First-principles data

Calculations on NbVO5 (Pnma) with DFT-HSE06 yield a calculated largest spacing between adjacent energy levels near the Fermi level of 3.345 eV and a calculated energy of the lowest unoccupied state relative to the highest occupied state of 3.345 eV.

With r2SCAN+D3(BJ), we obtain for S substituting for Br in a sheet of Sr2SeBr2 (1 in 14) a calculated largest spacing between adjacent energy levels near the Fermi level of 3.080 eV and a calculated energy of the lowest unoccupied state relative to the highest occupied state of 0.819 eV.